First-principles data

| Compound | Symmetry | Method | Calculated E_gap [eV] |
|---|---|---|---|
| Sn₂BaCl₆ | P-31m, no. 162 | HSE06 | 3.80 |
| ordered ZnTe₀.₂Se₀.₈ | I-4m2, no. 119 | G0W0 with spin-orbit coupling | 2.22 |
| Sc5Ge3 | P63/mcm | r2SCAN | 0.00 |
| CuKTe | P6₃/mmc, no. 194 | HSE06 | 1.65 |
| LiLa2FeO6 | R-3 | HSE06 | 2.82 |
| SrGeN | P4/nmm, no. 129 | HSE06 | 0.00 |
| MoBaTeO₅F₂ | P2₁/c, no. 14 | HSE06 | 3.90 |
| Sn₃Bi₂Se₆ | Pnma, no. 62 | optB86b-vdW | 0.26 |